DFT results

compound	space group	system	theory	formation enthalpy [eV]
AgHg2AlTe4	I-42m	neutral Hg vacancy, Hg-rich	r2SCAN+rVV10	1.30
Hg3BeTe4	No. 215	neutral Te vacancy defect, in the tellurium-rich limit	r2SCAN+rVV10	1.53
AgSbTe	No. 12	neutral Te vacancy defect, in the tellurium-rich limit	r2SCAN+rVV10	0.98
Cd5Se4S	Cmc21	neutral Cd vacancy, Cd-rich	r2SCAN+rVV10	3.76
ilmenite-type ZnTiO3	No. 148	neutral Ti vacancy defect, in the titanium-rich limit	r²SCAN	13.56
Nb2MoO8	No. 1	neutral Nb vacancy defect, in the niobium-rich limit	r²SCAN	13.77
ZrFeSi	No. 62	neutral Fe vacancy defect, in the iron-rich limit	r²SCAN	1.97
Pd2MnAl	No. 139	neutral Al vacancy defect, in the aluminum-rich limit	PBEsol	2.74
Nd4NiGa18	No. 139	neutral Ni vacancy defect, in the nickel-rich limit	r²SCAN	1.74
CuGaTeSe	No. 24	neutral Cu vacancy defect, in the copper-rich limit	r2SCAN+rVV10	0.10
Y6InSi2	Immm	neutral In vacancy, In-rich	r²SCAN	2.33
CdHf6N4	Cmcm	neutral N vacancy, N-rich	r²SCAN	3.34
CsZnP	No. 129	neutral Zn vacancy defect, in the zinc-rich limit	r²SCAN	1.87
TmAl	No. 63	neutral Al vacancy defect, in the aluminum-rich limit	r2SCAN+rVV10	2.08
WRu3	No. 194	neutral W vacancy defect, in the tungsten-rich limit	r²SCAN	3.17
HfTi2C2	R-3m	neutral C vacancy, C-rich	r²SCAN	2.65
ZrTi4N6	No. 63	neutral N vacancy defect, in the nitrogen-rich limit	r²SCAN	2.61
CdZn2S3	No. 36	neutral Zn vacancy defect, in the zinc-rich limit	r2SCAN+rVV10	4.46
Heusler ScAu2In	-	neutral Au vacancy defect, in the gold-rich limit	r²SCAN	0.80
ZrTi2O	Cc	neutral O vacancy, O-rich	r²SCAN	6.06
In3SeS3	No. 217	neutral In vacancy defect, in the indium-rich limit	r²SCAN	-0.03
triple perovskite Ba3CoNb2O9	-	neutral O vacancy defect, in the oxygen-rich limit	r2SCAN+U	5.97
TaMnIr2	No. 139	neutral Ir vacancy defect, in the iridium-rich limit	r²SCAN	2.88
CaHfPt	P4/nmm	neutral Hf vacancy, Hf-rich	r²SCAN	2.65
K2Na4Fe2O5	No. 136	neutral O vacancy defect, in the oxygen-rich limit	r2SCAN+U	4.50
CsBiMgSe3	No. 11	neutral Se vacancy defect, in the selenium-rich limit	r2SCAN+rVV10	1.93
ordered Mg0.5Cd0.5S	No. 115	neutral Cd vacancy defect, in the cadmium-rich limit	r2SCAN+rVV10	4.73
GaSiSe	R-3m	neutral Se vacancy, Se-rich	r2SCAN+rVV10	3.37
Er2NpO6	No. 136	neutral O vacancy defect, in the oxygen-rich limit	r2SCAN+U	3.93
YTi2N2	Immm	neutral N vacancy, N-rich	r²SCAN	4.70
Na2GeSe3	No. 14	neutral Se vacancy defect, in the selenium-rich limit	r2SCAN+rVV10	1.42
TiNb2O6	No. 150	neutral O vacancy defect, in the oxygen-rich limit	r²SCAN	5.58